Computed values

| crystal | functional | charge state with the lowest formation energy at midgap EF [e] |
|---|---|---|
| Pb substituting for Se in free-standing monolayer 2H-WSe2 | rev-vdW-DF2 | 0.00 |